Simulation summary

solid CdF2 (space group Fm-3m), etch reaction CdF2(s) + 2 Hacac(g) → Cd(acac)2(g) + 2 HF(g) by r²SCAN+rVV10 => overall reaction energy per atom removed 2.49 eV
fluorinated m-HfO2(-111) with 18.3 F/nm², reaction Hf* + 4 F* + 2 SiH4(g) → Hf vacancy + HfH2F2(g) + 2 SiH3F(g) at a top Hf atom (originally bonded to 6 F; already out on the surface, 6.3 Å from its lattice site), 1.31 nm² cell of a rebuilt version of the surface by HSE06-D3(BJ)//r²SCAN+rVV10 (remark: r2SCAN+rVV10 missed its lab check on which materials etch; the surface has many rebuilt forms, and lower ones may exist; the surface is metastable, as it has a lower form) => overall reaction energy per atom removed 4.57 eV
solid CuCl (space group F-43m), etch reaction CuCl(s) + HBr(g) → CuBr(g) + HCl(g) by r²SCAN+rVV10 => overall reaction energy per atom removed 2.44 eV
solid CuCl2 (space group C2/m), etch reaction CuCl2(s) + H2O(g) → CuCl(OH)(g) + HCl(g) by r²SCAN+rVV10 => overall reaction energy per atom removed 2.76 eV
pristine bixbyite Y2O3(111) surface, reaction Y* + 3 HCl(g) + 2 PMe3(g) → Y vacancy holding 3 H + YCl3(PMe3)2(g) at a top Y atom (originally bonded to 5 O), lateral cell area of 1.94 nm² by ωB97M-V//r²SCAN+rVV10 (remark: not checked against measurements) => overall reaction energy per atom removed -2.60 eV
FeF3(01-12) at its fivefold site, reaction Fe* + 3 F* + Al(CH3)3(g) → Fe vacancy + FeF2(CH3)(g) + AlF(CH3)2(g) at a top Fe atom (originally bonded to 5 F), lateral cell area of 1.33 nm² by r²SCAN+rVV10 (remark: this method missed its lab check on which materials etch) => overall reaction energy per atom removed 3.83 eV
bulk Ni (space group Fm-3m), etch reaction Ni(s) + CH3COOH(g) → Ni(CH3COO)(g) + 0.5 H2(g) by r²SCAN+rVV10 => overall reaction energy per atom removed 3.32 eV
bulk NiO (space group Fm-3m), etch reaction NiO(s) + 2 HCl(g) + pyridine(g) → NiCl2(py)(g) + H2O(g) (py = pyridine) by ωB97M-V//r²SCAN+rVV10 (remark: only r2SCAN+rVV10 has a lab check's verdict) => overall reaction energy per atom removed -0.36 eV